| Crystal | Space group | Functional | Result |
|---|---|---|---|
| CaRhCl6 | R-3m, rhombohedral | AM05 | density of electronic states g(E) within roughly 0.2 eV on either side of the Fermi level 1.545 states/eV per atom |
| MoZn2 | R-3m, rhombohedral | PBEsol | density of electronic states g(E) within roughly 0.2 eV on either side of the Fermi level 0.529 states/eV per atom; Fermi-surface average of vF 5.228 10⁵ m/s; Drude plasma energy ħω_p averaged over directions 5.439 eV; Drude plasma frequency for light polarized in the basal plane 5.889 eV; free-carrier plasma energy in the c direction 4.402 eV; orientation-averaged ρλ product 9.638 10⁻¹⁶ Ω m² |